DFT results

According to HSE06 hybrid DFT, BeSiSb2 (I-42d) has a calculated widest gap near the Fermi level of 0.933 eV and a calculated gap between filled and empty levels of 0.933 eV.

According to r2SCAN+SOC, the (001) facet of PtRu6Nb5 (Immm) (12.7 Å film) has a density of states within about 0.2 eV of the Fermi level of 0.691 states/eV per atom.

According to r2SCAN meta-GGA, the (101) facet of Ru5TaSi4 (P4/mmm) (5.7 Å film) has a density of states within about 0.2 eV of the Fermi level of 0.728 states/eV per atom.

At the DFT-LDA level, a Te dopant on a S site (site 2 of 3) in ordered WS1.5Se0.5 (P1) (1 in 18) shows a calculated widest gap near the Fermi level of 0.992 eV and a calculated gap between filled and empty levels of 0.992 eV.

At the HSE06 hybrid DFT level, Cd2Ga8P8SeS (Pm) shows a volume of 21.5 Å³ per atom.

According to r2SCAN meta-GGA, the (100) surface of TbVO4 (I41/amd) (10.7 Å film) has an ionization potential of 5.01 eV.

At the DFT (PBEsol) level, Mg3HfNi8 (Cm) shows a density of states within about 0.4 eV of the Fermi level of 0.883 states/eV per atom.

At the HSE06 hybrid DFT level, a neutral vacant Zn site in ZnAuNb4C2 (P-6m2) (32-atom cell) shows a density of states within about 0.4 eV of the Fermi level of 0.418 states/eV per atom.

At the HSE06 hybrid DFT level, a Co dopant on a Li site (site 1 of 2) in BeLi2SiTe4 (I-4) (1 in 8) (remark: doubtful: it includes the strain energy of another functional's geometry) shows a substitution energy of 1.73 eV.

At the DFT-LDA level, Al7Ag4 (C2/m) shows a calculated band gap of 0.00 eV.

At the DFT (PBEsol) level, a neutral vacant Cr site in CoRu2Cr (P4/mmm) (32-atom cell) (remark: doubtful) shows a net spin moment of the cell of 0.000 μB.

According to r2SCAN meta-GGA, a Ge dopant on an Al site in AlRu2BiO6 (R3) (1 in 4) has a density of states within about 0.4 eV of the Fermi level of 0.371 states/eV per atom, a spin polarisation near the Fermi level of -75.58 %, a net spin moment of the cell of 7 μB and a largest spin moment on one atom of 0.919 μB.

According to DFT (PBEsol), the (001) facet of In4Cu (P4/nbm) (17.3 Å film) has a work function of 3.93 eV.

According to r2SCAN meta-GGA, a Si dopant on an Al site in Al2Te3 (I4_1md) (1 in 12) (remark: doubtful: the run may have ended in a false, metastable or unconverged electronic or spin state) has a net spin moment of the cell of 1 μB and a largest spin moment on one atom of 0.196 μB.

At the DFT (PBEsol) level, the (100) surface of Pt5Cu4 (I4/mmm) (12.1 Å film) shows a surface energy of 1.95 J/m².

According to MS-PBEl, Pd substituting for Pt (site 3 of 3) in RhPt5 (P4/mmm) (1 in 45) has a density of states within about 0.4 eV of the Fermi level of 1.474 states/eV per atom.

At the vdW-DF2 level, Ti4AlSb (C2/m) shows a density of states within about 0.2 eV of the Fermi level of 0.901 states/eV per atom.

According to HSE12, Heusler AlRu2Nb has a density of states within about 0.4 eV of the Fermi level of 0.010 states/eV per atom.

According to optB88-vdW, CuNaK2F6 (Fm-3m) has a largest spin moment on one atom of 1.052 μB.

According to HSE06 hybrid DFT, the (001) facet of PbO2 (Pnma) (8.5 Å film) (remark: doubtful: the cells may differ in a second way, such as a distortion that only some of them made, so their differences needn't come from the stated change) has an electron affinity of 7.68 eV.

According to r2SCAN meta-GGA, the (100) facet of ZnPt2Sc (I-4m2) (3.8 Å film) (remark: doubtful) has a work function of 3.53 eV.

At the DFT (PBEsol) level, a neutral vacant Al site (site 2 of 2) in Al2PtBa (R3m) (32-atom cell, from the pure elements) (remark: doubtful) shows a formation energy of 1.10 eV.

According to HSE06 hybrid DFT, a neutral Zn-on-Bi antisite in BiZnCu (F-43m) (24-atom cell, from the pure elements) (remark: doubtful: it includes the strain energy of another functional's geometry) has a formation energy of 0.30 eV.

At the DFT (PBEsol) level, the (100) surface of Pd3Au (I4/mmm) (3.9 Å film) shows a surface energy of 1.80 J/m².